r²SCAN+rVV10 on rev-vdW-DF2 geometries run on (111) face of bare aluminum, ordered monolayer of the amine C18H39N (R-NH2 → RNH2*, R = octadecyl), 4.15 molecules/nm², 2 per cell (remark: not checked against measurements; a thicker slab binds a little more weakly) finished: reaction energy per molecule (from the uncoated surface and the gas, negative if favourable) = -2.12 eV
r²SCAN+rVV10 on rev-vdW-DF2 geometries run on bare tetragonal SrTiO3(001), SrO-ended, ordered monolayer of the carboxylic acid C7H6O2 (R-COOH → RCOO* + H*, R = phenyl, H* on a surface anion), 4.95 molecules/nm², 3 per cell (remark: not checked against measurements) finished: reaction energy per molecule (from the uncoated surface and the gas, negative if favourable) = -2.47 eV